GGA-PBEsol gives the Σ65 (11 3 0)[001] symmetric tilt grain boundary in bcc Mo (remark: not checked against measurements) a work of separation, W_sep of 4.90 J/m².
r²SCAN gives the fcc Cu(111)/O/fcc Cu(111) junction with 3 O atoms per nm² (listed from the bottom up, close-packed rows parallel, the two leads twinned) (remark: this method missed its lab check; an idealized interface) a work of separation along the weakest cleavage plane of 2.54 J/m².